Computed values

Si at the symmetric Σ17 [001] tilt grain boundary with (530) boundary plane in bcc Mo, 0.87 nm² per solute atom by GGA-PBEsol (remark: the same calculation in r2SCAN missed its lab check) -> E_seg at the most favorable segregation site, relative to a substitutional site in bulk Mo (negative if bound) -0.51 eV
F at the coincidence-site interface joining Mo(001) to TiN(001), Γ = 1/0.79 atoms/nm², 8:9 interface supercell, twisted by 45°, TiN lattice strained -0.7% and -0.7% by r²SCAN (remark: not checked against measurements; an idealized interface, with no sites tried inside the TiN) -> E_seg at the most favorable segregation site, relative to a substitutional site in bulk Mo (negative if bound) -3.94 eV
interfacial P in the Mo(110)/SiO2(0001) coincidence interface (crystalline SiO2, α-quartz structure, O-terminated), Γ = 1/1.19 atoms/nm², 17:6 interface supercell, twisted by 4.7°, SiO2 lattice strained -0.9% and -4.3% by r²SCAN (remark: not checked against measurements; an idealized interface, with no sites tried inside the SiO2; the partner has distorted) -> E_seg at the most favorable segregation site, relative to a substitutional site in bulk Mo (negative if bound) -1.50 eV
tin at the coincidence-lattice interface of molybdenum (110) with the (0001) face of β-phase Si3N4, Γ = 1/1.05 atoms/nm², 15:2 interface supercell, twisted by 19.5°, Si3N4 lattice strained 3.6% and 1.5% by r²SCAN (remark: not checked against measurements; an idealized interface, with no sites tried inside the Si3N4) -> E_seg at the most favorable segregation site, relative to a substitutional site in bulk Mo (negative if bound) -1.11 eV
W solute atom at a CSL interface of Mo(110) and Ti(0001), 1 solute per 1.05 nm², 15:14 surface unit cell match, twist angle 0.4°, Ti strain 1.4% and -0.6% by r²SCAN (remark: not checked against measurements; an idealized interface, with no sites tried inside the Ti; the partner has distorted; a lower, rearranged form isn't counted) -> E_seg at the most favorable segregation site, relative to a substitutional site in bulk Mo (negative if bound) -0.49 eV
Re solute atom at a CSL interface of Mo(110) and Ru(0001), substituting on the most open Mo site, one solute atom per 1.05 nm², matched at 15:16 surface cells, rotated by 24.7°, Ru strained by 3% and 0.9% by r²SCAN (remark: not checked against measurements; an idealized interface, with no sites tried inside the Ru) -> segregation energy ΔE_seg from a bulk Mo substitutional site (negative if bound) 0.02 eV
niobium at the coincidence-lattice interface of molybdenum (110) with the tantalum-terminated (0001) face of WC-type TaN, Γ = 1/1.05 atoms/nm², 15:14 interface supercell, twisted by 0.4°, TaN lattice strained 1.4% and -0.7% by r²SCAN (remark: not checked against measurements; an idealized interface, with no sites tried inside the TaN) -> E_seg at the most favorable segregation site, relative to a substitutional site in bulk Mo (negative if bound) 0.04 eV